DFT results

At the r2SCAN+rVV10 level, the (001) face of chalcopyrite SnCdSb2 shows a surface energy γ of 0.64 J m⁻².
At the r²SCAN level, GaSc36Ge18N18 [P-6m2, No. 187] (NM calculation) shows a mean atomic volume of 15.4 Å³ per atom.
According to HSE, neutral V_O in NaGeTaO5 [C2/c, No. 15] (O-rich) has a ΔEf of 3.85 eV.
At the r²SCAN level, MgCa3Te4 [Cmmm, No. 65] shows a mean atomic volume of 31.0 Å³ per atom.
According to r2SCAN+U, V6Fe4Mg3O24 [P-1, No. 2] has a D_calc of 3.55 g/cm³ and a decomposition energy (negative if stable) of 2 meV/atom.
At the r2SCAN+rVV10 level, BiY3S6 [P21/m, No. 11] shows a D_calc of 4.68 g/cm³, a decomposition energy (negative if stable) of 21 meV/atom and an atomisation energy per atom of 5.32 eV/atom.
At the r²SCAN level, the (1-11) surface of Ba8Sr7Bi8In8ZrO48 [P1] (remark: may be polar) shows a surface energy γ of 0.97 J m⁻².
At the r²SCAN level, GaV8 [C2/m, No. 12] shows an elastic shear modulus of 55 GPa and a modulus of elasticity of 147 GPa.
At the r²SCAN level, CuCdAlTe3 [Cc] shows a computed bandgap energy of 1.02 eV.
According to r2SCAN+rVV10, C2N2Se [Cmce, No. 64] has a magnetization M of 0.00 Bohr magnetons per atom.
At the r2SCAN+rVV10 level, Hg2AgRb2Cl8 [C2/m, No. 12] shows a ΔEf of -1.27 eV/atom.
According to r²SCAN, the (102) face of Yb5Si3 [I4/mcm, No. 140] has a surface energy γ of 1.04 J m⁻².